[HSE06@PBE] CsGaTe2 (C2/c, no. 15), -1% (010) biaxial strain: computed bandgap = 2.2 eV
[PBEsol] Pb2HfZrO6 (P4/mmm, no. 123), at a pressure of 6 GPa (remark: doubtful): electron band mass = 0.26 m_e
[PET-OMat-S (machine-learned potential)] Mg2SSe (R-3m, no. 166), +2.4% biaxial strain parallel to (11-20), zero out-of-plane strain: energy relative to the unstrained structure = 10.41 meV/atom, mean biaxial stress (tension positive) = 3.450 GPa
[B3PW91] SnSi3CGe3 (Cm): computed bandgap = 1.0 eV